Simulation summary

formula  symmetry  system  method  remark  result
V2CdBr6  -  nanosheet  r²SCAN+rVV10  -  largest local magnetic moment (spin contribution) 2.705 μB
Na2MnSnO4  P2/m, monoclinic  neutral oxygen vacancy (next to 1 Mn, 3 Na and 2 Sn), simulation box of 32 atoms  PBEsol+DMFT  -  max. long-lived d moment (PM state) 4.811 μB; largest unscreened (instantaneous) d-shell local moment 4.831 μB
CoNi2  -  thin (0001)-oriented layer, ≈12-Å-thick layer, film plane {111} in the underlying cubic frame, outermost Ni exchanged for Cu  PBEsol+SOC  -  electronic DOS in a window of about ±0.2 eV centered on the Fermi energy 1.049 states/eV per atom; largest local magnetic moment (spin contribution) 1.587 μB; largest absolute orbital contribution to an atom's magnetic moment 0.072 μB
NaLaC2O6  Pmc21, orthorhombic  barium replacing lanthanum, sublattice concentration 1/4  r2SCAN  -  total spin magnetic moment of the cell 1 μB; largest local magnetic moment (spin contribution) 0.111 μB
TiIrGa5  P4/mmm  Si substituting for Ga (11-fold site), 20% Si  HSE06  -  electronic DOS in a window of about ±0.4 eV centered on the Fermi energy 0.329 states/eV per atom
Ti3V2C5  -  thin (010)-oriented layer, thickness ≈ 8 Å  MVS  -  work function Φ 4.2 eV
Ga3Al4As6Sb  Imm2, orthorhombic  neutral gallium vacancy (site 2 of 3), simulation box of 28 atoms  r²SCAN+rVV10  doubtful: the moment doesn't fit the electron count, so bands are partly filled on this k-mesh  total spin magnetic moment of the cell 0.762 μB; largest local magnetic moment (spin contribution) 0.134 μB
PtSe  P42/m, tetragonal  neutral interstitial neon, 32-atom supercell, Se-rich conditions  LDA  doubtful: it includes the strain energy of another functional's geometry  formation energy 2.3 eV
Sn2F3Cl  P213, cubic  neutral chlorine self-interstitial, simulation box of 24 atoms  RS-DDH  -  computed highest occupied to lowest unoccupied eigenvalue gap 2.128 eV; total spin magnetic moment of the cell 1 μB; largest local magnetic moment (spin contribution) 0.383 μB
TiPdP  Pnma, orthorhombic  (001) face, film thickness 7.3 Å  HSE12s  doubtful: it includes the strain energy of another functional's geometry  specific surface energy 1.7 J/m²
Ru4RhNi  P3m1, trigonal  (11-20) face, film thickness 6.7 Å  HSE06  doubtful: it includes the strain energy of another functional's geometry  specific surface energy 3.3 J/m²
ordered Sr0.5Ca2.5IrO6  P1, triclinic  -  LDA  doubtful: the cells may be in different spin or electronic states, so their differences needn't come from the stated change  computed bandgap energy 0.0 eV
Pt2PdAl  P4/mbm, tetragonal  mercury replacing aluminum, sublattice concentration 1/8  r2SCAN  -  cell parameter a 5.354 Å; unit-cell parameter c 4.198 Å; average bond length at the dopant site (8 nearest neighbors) 2.733 Å; volumetric strain based on volume per atom 1.670 %
TaW3Mo4  Immm  (010) surface, 8.9 Å film  PBEsol  -  work function Φ 4.8 eV
RaPdO2  Cmcm, orthorhombic  nitrogen replacing oxygen, sublattice concentration 1/16  r2SCAN  -  total spin magnetic moment of the cell 1 μB; largest local magnetic moment (spin contribution) 0.552 μB
molybdenum phosphide  P3m1, trigonal  platinum replacing molybdenum, sublattice concentration 1/18  r²SCAN+SOC  -  electronic DOS in a window of about ±0.4 eV centered on the Fermi energy 0.374 states/eV per atom
GeSi7C7Sn  Cm, monoclinic  neutral carbon vacancy (site 5 of 7), 48-atom supercell, referenced to the pure elements  HSE06  doubtful: it includes the strain energy of another functional's geometry  formation energy 1.4 eV
Mg5Zn  R32, rhombohedral  -  r2SCAN  -  cell parameter a 5.347 Å; unit-cell parameter c 15.11 Å
Pb2AsI  R3m, rhombohedral  -  PBEsol  -  electronic DOS in a window of about ±0.4 eV centered on the Fermi energy 0.113 states/eV per atom
TaRuGe  P-6m2, hexagonal  neutral tantalum vacancy, 36-atom supercell, referenced to the pure elements  PBEsol  -  formation energy 3.2 eV
Y4Ni3Bi8  P-4m2, tetragonal  neutral antisite bismuth on the nickel sublattice (site 3 of 3), 30-atom supercell, referenced to the pure elements  LDA  doubtful: it includes the strain energy of another functional's geometry  formation energy 1.4 eV
MgZrN2  Pnma, orthorhombic  (100) face, film thickness 9.6 Å  HSE06  -  average distance from each atom to its closest neighbor 2.053 Å; film thickness (nucleus to nucleus) 7.817 Å; separation of the closest pair of atoms 1.978 Å
BaIrCu  C2/m, monoclinic  (100) face, film thickness 21.2 Å  r2SCAN  -  electronic DOS in a window of about ±0.2 eV centered on the Fermi energy 0.337 states/eV per atom
YPd2ZnGa2  P-3m1, trigonal  (11-20) face, film thickness 8.5 Å  PET-MAD-S 1.6 (machine-learned potential)  -  specific surface energy 1.4 J/m²